Calculations on a Zn atom occupying a Li lattice site in Li$_2$CaGe (Fm-3m, #225) (site fraction 1/32) with HSE06 (remark: doubtful) yield a computed maximum bandgap in the neighbourhood of the Fermi energy of 0.229 eV and a computed E$_{gap}$ (HOMO-LUMO) of 0.000 eV.

Calculations on Rb2TeO4 (I4/mmm) with r2SCAN yield a computed maximum bandgap in the neighbourhood of the Fermi energy of 1.829 eV and a computed E$_{gap}$ (HOMO-LUMO) of 1.829 eV.